Computed values

1. clean RuAl(110), O atom (bonded to H and C, and to Al of the surface; donating an H bond to O) of intact adsorbed acetylacetone (enol), coverage 1.00 per nm²: r²SCAN ΔSCF on r²SCAN+rVV10 geometries (remark: its lab check passed, but had no case like this) O 1s binding energy (referenced to the Fermi level, calibrated to one measured line) 532.56 eV
2. bare Ru(0001) slab, Cl atom (bonded to 3 Ru of the surface; one of 2 alike) of reacted Cl2 (split into 2 × Cl (on Ru)), coverage 0.99 per nm²: r²SCAN ΔSCF on r²SCAN+rVV10 geometries (remark: other products may be lower) Cl 2p3/2 binding energy (referenced to the Fermi level, calibrated to one measured line) 198.84 eV